DFT results

amorphous In-Ga oxide (In:Ga = 1:2), O atom (bonded to 3 Ga; 3.14 Å from the defect) at an O vacancy holding two H (charge +2; as one H on metal and a hydroxyl; the missing O was bonded to 2 In and 1 Ga; nearest metals Ga at 1.9 Å, In at 2.3 Å, In at 2.4 Å, In at 3.4 Å and Ga at 3.5 Å) | HSE06 on r2SCAN geometries (remark: such values missed their lab check; a learned potential made the glass; includes a lasting rearrangement of the glass) | nuclear quadrupole coupling constant C_Q of ¹⁷O 5.61 MHz
a-GaZnO (Ga:Zn = 5:1), O atom (of a hydroxyl; neighbours Ga at 1.92 Å (which has 4 O), Ga at 1.95 Å (5 O); H at 0.993 Å; 0.99 Å from the defect) at interstitial H (charge +1; as a hydroxyl; nearest metals Ga at 2.3 Å, Ga at 2.4 Å, Ga at 2.7 Å, Ga at 2.9 Å and Ga at 3.0 Å) | LAK on r2SCAN geometries (remark: such values missed their lab check; a learned potential made the glass) | nuclear quadrupole coupling constant C_Q of ¹⁷O 5.83 MHz | quadrupole asymmetry parameter η 0.52
a-InZnO (In:Zn = 1:2), O atom (bonded to 1 In and 3 Zn at 1.98 to 2.18 Å), melt-quench model no. 3, without defects | r2SCAN with semicore states (remark: such values missed their lab check; a learned potential made the glass) | nuclear quadrupole coupling constant C_Q of ¹⁷O -2.16 MHz
non-crystalline In–Ga–Zn oxide with [In]:[Ga]:[Zn] = 1:4:1, O atom (bonded to 1 In, 1 Ga and 1 Zn; 3.71 Å from the defect) at an O vacancy holding one H (charge -1; as H on metal; the missing O was bonded to 1 In, 1 Ga and 1 Zn; nearest metals Ga at 1.7 Å, In at 2.0 Å, Zn at 2.2 Å, Ga at 3.2 Å and Ga at 3.7 Å) | DFT (r2SCAN) (remark: such values missed their lab check; a learned potential made the glass; metals trap two of the electrons, and in HSE06 such forms are almost never as stable as charge +1) | nuclear quadrupole coupling constant C_Q of ¹⁷O 4.53 MHz | quadrupole asymmetry parameter η 0.29
non-crystalline In–Ga–Zn oxide with [In]:[Ga]:[Zn] = 3:1:1, O atom (bonded to 3 In at 2.07 to 2.10 Å), melt-quench model no. 5, without defects | LAK on r2SCAN geometries (remark: such values missed their lab check; a learned potential made the glass) | nuclear quadrupole coupling constant C_Q of ¹⁷O 3.54 MHz
non-crystalline In–Ga–Zn oxide with [In]:[Ga]:[Zn] = 2:1:2, O atom (bonded to 2 In and 1 Ga; to 3 In and 1 Ga without the defect; 2.69 Å from the defect) at an O vacancy holding one H (charge -1; as H on metal; the missing O was bonded to 2 In and 1 Ga; nearest metals Ga at 1.6 Å, In at 1.6 Å, In at 2.8 Å, Ga at 3.2 Å and Zn at 3.5 Å) | LAK on r2SCAN geometries (remark: such values missed their lab check; a learned potential made the glass; it may ionize in a larger cell; metals trap two of the electrons, and in HSE06 such forms are almost never as stable as charge +1) | nuclear quadrupole coupling constant C_Q of ¹⁷O 3.80 MHz
non-crystalline In–Ga–Zn oxide with [In]:[Ga]:[Zn] = 2:3:1, O atom (bonded to 2 In, 1 Ga and 1 Zn; 3.04 Å from the defect) at an O vacancy holding one H (charge -1; as H on metal; the missing O was bonded to 2 In, 1 Ga and 1 Zn; nearest metals In at 1.7 Å, Zn at 2.2 Å, Ga at 2.3 Å, In at 3.1 Å and Ga at 3.4 Å) | HSE06 on r2SCAN geometries (remark: such values missed their lab check; a learned potential made the glass; it may ionize in a larger cell; metals trap two of the electrons, and in HSE06 such forms are almost never as stable as charge +1) | nuclear quadrupole coupling constant C_Q of ¹⁷O -2.98 MHz
a-InGaO (In:Ga = 1:1), O atom (bonded to 2 In and 1 Ga; 2.89 Å from the defect) at interstitial H (charge -1; as H on metal; nearest metals Ga at 1.7 Å, Ga at 2.0 Å, In at 3.1 Å, In at 3.1 Å and In at 3.3 Å) | LAK on r2SCAN geometries (remark: such values missed their lab check; a learned potential made the glass; usually not the lowest form at this charge) | nuclear quadrupole coupling constant C_Q of ¹⁷O 4.48 MHz
amorphous In₂O₃, O atom (bonded to 4 In; 3.28 Å from the defect) at an O vacancy with one H 3.3 Å away (charge -1; as H on metal; the missing O was bonded to 3 In; the metals nearest to the vacant site are In at 1.4 Å, In at 1.9 Å, In at 2.3 Å, In at 3.1 Å and In at 3.8 Å) | HSE06 on r2SCAN geometries (remark: such values missed their lab check; a learned potential made the glass; metals trap two of the electrons, and in HSE06 such forms are almost never as stable as charge +1) | nuclear quadrupole coupling constant C_Q of ¹⁷O 4.12 MHz
a-InGaO (In:Ga = 1:5), O atom (bonded to 2 Ga; 2.84 Å from the defect) at an O vacancy holding two H (charge 0; as two H on metals; the missing O was bonded to 1 In and 2 Ga; nearest metals Ga at 1.6 Å, Ga at 2.1 Å, In at 2.4 Å, Ga at 3.2 Å and Ga at 3.6 Å) | HSE06 on r2SCAN geometries (remark: such values missed their lab check; a learned potential made the glass) | nuclear quadrupole coupling constant C_Q of ¹⁷O -5.16 MHz
a-InZnO (In:Zn = 2:1), O atom (bonded to 3 In and 1 Zn; 2.87 Å from the defect) (the higher in coupling of 2 such) at interstitial H (charge -1; as H on metal; nearest metals In at 1.8 Å, In at 2.0 Å, Zn at 2.9 Å, Zn at 3.1 Å and In at 3.4 Å) | HSE06 on r2SCAN geometries (remark: such values missed their lab check; a learned potential made the glass; usually not the lowest form at this charge) | nuclear quadrupole coupling constant C_Q of ¹⁷O 2.60 MHz
amorphous In-Ga oxide (In:Ga = 2:1), O atom (bonded to 4 In; 3.38 Å from the defect) at interstitial H (charge +1; as a hydroxyl; nearest metals In at 2.3 Å, In at 2.6 Å, In at 2.7 Å, In at 2.7 Å and Ga at 3.0 Å) | LAK on r2SCAN geometries (remark: such values missed their lab check; a learned potential made the glass) | nuclear quadrupole coupling constant C_Q of ¹⁷O 1.76 MHz
a-GaZnO (Ga:Zn = 2:1), O atom (bonded to 3 Ga at 1.82 to 2.00 Å), melt-quench model no. 8, without defects | r2SCAN with semicore states (remark: such values missed their lab check; a learned potential made the glass; the sign means little, as η is near 1) | nuclear quadrupole coupling constant C_Q of ¹⁷O 4.74 MHz
non-crystalline In–Ga–Zn oxide with [In]:[Ga]:[Zn] = 10:1:1, O atom (bonded to 4 In; 3.39 Å from the defect) at interstitial H (charge +1; as a hydroxyl; nearest metals In at 2.5 Å, In at 2.6 Å, In at 2.6 Å, In at 2.7 Å and In at 3.2 Å) | LAK on r2SCAN geometries (remark: such values missed their lab check; a learned potential made the glass) | nuclear quadrupole coupling constant C_Q of ¹⁷O -2.16 MHz
non-crystalline In–Ga–Zn oxide with [In]:[Ga]:[Zn] = 5:1:3, O atom (bonded to 2 In and 2 Zn; 3.56 Å from the defect) at interstitial H (charge -1; as a hydroxyl; nearest metals Zn at 2.4 Å, Zn at 2.5 Å, In at 2.7 Å, In at 3.0 Å and Zn at 3.1 Å) | HSE06 on r2SCAN geometries (remark: such values missed their lab check; a learned potential made the glass; it may ionize in a larger cell; metals trap two of the electrons, and in HSE06 such forms are almost never as stable as charge +1) | nuclear quadrupole coupling constant C_Q of ¹⁷O 3.45 MHz
non-crystalline In–Ga–Zn oxide with [In]:[Ga]:[Zn] = 2:1:1, O atom (of a hydroxyl; neighbours In at 2.12 Å (which has 6 O), In at 2.12 Å (6 O); H at 0.966 Å; 0.97 Å from the defect) at interstitial H (charge +1; as a hydroxyl; nearest metals In at 2.5 Å, In at 2.5 Å, Ga at 2.5 Å, Ga at 2.5 Å and In at 2.9 Å) | HSE06 on r2SCAN geometries (remark: such values missed their lab check; a learned potential made the glass) | nuclear quadrupole coupling constant C_Q of ¹⁷O -6.28 MHz | quadrupole asymmetry parameter η 0.15
non-crystalline In–Ga–Zn oxide with [In]:[Ga]:[Zn] = 1:1:2, O atom (bonded to 2 In, 1 Ga and 1 Zn; 2.46 Å from the defect) at an O vacancy (charge 0; the missing O was bonded to 1 In, 1 Ga and 2 Zn; nearest metals Zn at 1.8 Å, In at 1.9 Å, Zn at 1.9 Å, Ga at 2.5 Å and Zn at 3.4 Å) | DFT (r2SCAN) (remark: such values missed their lab check; a learned potential made the glass; the sign means little, as η is near 1) | nuclear quadrupole coupling constant C_Q of ¹⁷O 3.12 MHz | quadrupole asymmetry parameter η 0.94
amorphous In-Zn oxide (In:Zn = 5:1), O atom (bonded to 4 In; 3.22 Å from the defect) at interstitial H (charge -1; as a hydroxyl; nearest metals Zn at 2.4 Å, Zn at 2.4 Å, Zn at 2.5 Å, In at 2.5 Å and In at 3.1 Å) | HSE06 on r2SCAN geometries (remark: such values missed their lab check; a learned potential made the glass; metals trap two of the electrons, and in HSE06 such forms are almost never as stable as charge +1; includes a lasting rearrangement of the glass) | nuclear quadrupole coupling constant C_Q of ¹⁷O 1.46 MHz
non-crystalline In–Ga–Zn oxide with [In]:[Ga]:[Zn] = 3:1:2, O atom (bonded to 2 In, 1 Ga and 1 Zn; 3.53 Å from the defect) at an O vacancy holding one H (charge -1; as H on metal; the missing O was bonded to 3 In and 1 Ga; nearest metals In at 2.0 Å, Ga at 2.1 Å, In at 2.2 Å, In at 2.2 Å and Zn at 3.3 Å) | DFT (r2SCAN) (remark: such values missed their lab check; a learned potential made the glass; it may ionize in a larger cell; metals trap two of the electrons, and in HSE06 such forms are almost never as stable as charge +1) | nuclear quadrupole coupling constant C_Q of ¹⁷O -1.19 MHz | quadrupole asymmetry parameter η 0.88
amorphous Ga-Zn oxide (Ga:Zn = 1:2), O atom (of a hydroxyl; neighbours Zn at 1.94 Å (which has 4 O), Zn at 2.11 Å (4 O); H at 0.974 Å; 0.97 Å from the defect) at interstitial H (charge -1; as a hydroxyl; nearest metals Zn at 2.4 Å, Ga at 2.6 Å, Zn at 2.6 Å, Ga at 2.6 Å and Zn at 3.0 Å) | LAK on r2SCAN geometries (remark: such values missed their lab check; a learned potential made the glass; metals trap two of the electrons, and in HSE06 such forms are almost never as stable as charge +1; the sign means little, as η is near 1) | nuclear quadrupole coupling constant C_Q of ¹⁷O -5.43 MHz | quadrupole asymmetry parameter η 0.99
non-crystalline In–Ga–Zn oxide with [In]:[Ga]:[Zn] = 5:1:6, O atom (bonded to 1 In and 3 Zn; 3.16 Å from the defect) at interstitial H (charge -1; as a hydroxyl; nearest metals Zn at 2.6 Å, In at 2.7 Å, Ga at 2.8 Å, Zn at 2.8 Å and In at 2.8 Å) | DFT (r2SCAN) (remark: such values missed their lab check; a learned potential made the glass; it may ionize in a larger cell; metals trap two of the electrons, and in HSE06 such forms are almost never as stable as charge +1; the sign means little, as η is near 1) | nuclear quadrupole coupling constant C_Q of ¹⁷O 3.11 MHz | quadrupole asymmetry parameter η 0.92
non-crystalline In–Ga–Zn oxide with [In]:[Ga]:[Zn] = 1:3:6, O atom (bonded to 1 Ga and 2 Zn at 1.86 to 1.89 Å), melt-quench model no. 8, without defects | LAK on r2SCAN geometries (remark: such values missed their lab check; a learned potential made the glass) | nuclear quadrupole coupling constant C_Q of ¹⁷O 4.68 MHz
a-InZnO (In:Zn = 1:1), O atom (bonded to 4 In; to 3 In without the defect; 3.44 Å from the defect) at interstitial H (charge -1; as a hydroxyl; nearest metals Zn at 2.5 Å, In at 2.6 Å, In at 2.8 Å, Zn at 2.8 Å and In at 3.5 Å) | DFT (r2SCAN) (remark: such values missed their lab check; a learned potential made the glass; it may ionize in a larger cell; metals trap two of the electrons, and in HSE06 such forms are almost never as stable as charge +1; includes a lasting rearrangement of the glass) | nuclear quadrupole coupling constant C_Q of ¹⁷O 2.92 MHz | quadrupole asymmetry parameter η 0.49
amorphous In-Ga-Zn oxide (In:Ga:Zn = 1:2:1), O atom (bonded to 1 In and 3 Zn; 3.69 Å from the defect) at an O vacancy (charge +2; the missing O was bonded to 2 In, 1 Ga and 1 Zn; nearest metals In at 2.3 Å, In at 2.5 Å, Ga at 2.5 Å, Zn at 2.5 Å and In at 3.3 Å) | DFT (r2SCAN) (remark: such values missed their lab check; a learned potential made the glass) | nuclear quadrupole coupling constant C_Q of ¹⁷O -2.23 MHz | quadrupole asymmetry parameter η 0.67
non-crystalline In–Ga–Zn oxide with [In]:[Ga]:[Zn] = 4:1:1, O atom (bonded to 3 In; 3.25 Å from the defect) at an O vacancy with one H 3.7 Å away (charge -1; as H on metal; the missing O was bonded to 4 In; the metals nearest to the vacant site are Ga at 1.7 Å, In at 1.7 Å, In at 1.8 Å, In at 3.2 Å and Zn at 3.6 Å) | LAK on r2SCAN geometries (remark: such values missed their lab check; a learned potential made the glass; it may ionize in a larger cell; metals trap two of the electrons, and in HSE06 such forms are almost never as stable as charge +1) | nuclear quadrupole coupling constant C_Q of ¹⁷O 4.62 MHz
amorphous In-Ga oxide (In:Ga = 3:1), O atom (bonded to 3 In and 1 Ga at 1.98 to 2.32 Å), defect-free, quenched sample 6 | LAK on r2SCAN geometries (remark: such values missed their lab check; a learned potential made the glass) | nuclear quadrupole coupling constant C_Q of ¹⁷O 2.99 MHz
amorphous In-Ga-Zn oxide (In:Ga:Zn = 1:3:2), O atom (bonded to 2 Ga and 2 Zn; to 2 Ga and 1 Zn without the defect; 3.80 Å from the defect) at an O vacancy (charge +2; the missing O was bonded to 2 In, 1 Ga and 1 Zn; nearest metals Zn at 2.2 Å, In at 2.3 Å, In at 2.3 Å, Ga at 2.9 Å and Ga at 3.2 Å) | HSE06 on r2SCAN geometries (remark: such values missed their lab check; a learned potential made the glass) | nuclear quadrupole coupling constant C_Q of ¹⁷O 1.71 MHz
a-InZnO (In:Zn = 1:5), O atom (bonded to 4 Zn; 3.21 Å from the defect) at an O vacancy (charge 0; the missing O was bonded to 1 In and 3 Zn; nearest metals Zn at 1.7 Å, In at 1.8 Å, Zn at 2.1 Å, Zn at 2.2 Å and Zn at 3.2 Å) | HSE06 on r2SCAN geometries (remark: such values missed their lab check; a learned potential made the glass; includes a lasting rearrangement of the glass) | nuclear quadrupole coupling constant C_Q of ¹⁷O 1.53 MHz
a-GaZnO (Ga:Zn = 1:1), O atom (bonded to 3 Zn; 3.25 Å from the defect) at an O vacancy holding one H (charge -1; as H on metal; the missing O was bonded to 1 Ga and 2 Zn; nearest metals Ga at 1.7 Å, Zn at 2.0 Å, Zn at 2.3 Å, Zn at 2.8 Å and Ga at 3.6 Å) | HSE06 on r2SCAN geometries (remark: such values missed their lab check; a learned potential made the glass; it may ionize in a larger cell; metals trap two of the electrons) | nuclear quadrupole coupling constant C_Q of ¹⁷O 5.33 MHz
a-InGaZnO₄ model prepared by cooling at 3 K/ps, O atom (bonded to 1 In and 2 Ga; 1.99 Å from the defect) at an O vacancy (charge +2; the missing O was bonded to 2 In and 1 Ga; nearest metals Ga at 2.3 Å, In at 2.5 Å, Zn at 2.6 Å, In at 2.9 Å and Zn at 3.2 Å) | LAK on r2SCAN geometries (remark: such values missed their lab check; a learned potential made the glass; includes a lasting rearrangement of the glass) | nuclear quadrupole coupling constant C_Q of ¹⁷O 4.05 MHz
non-crystalline In–Ga–Zn oxide with [In]:[Ga]:[Zn] = 3:2:1, O atom (bonded to 3 In and 1 Ga; 2.92 Å from the defect) at an O vacancy holding one H (charge +1; as H on metal; the missing O was bonded to 2 In and 1 Ga; nearest metals In at 1.9 Å, In at 2.1 Å, Ga at 2.7 Å, Ga at 3.1 Å and Ga at 3.4 Å) | DFT (r2SCAN) (remark: such values missed their lab check; a learned potential made the glass) | nuclear quadrupole coupling constant C_Q of ¹⁷O 3.16 MHz | quadrupole asymmetry parameter η 0.42